Computed values

Si: silicon with 3 H added and 1 Si removed, in charge state +1, structure 83cca1 / PBEsol / energy from the start -2.94 eV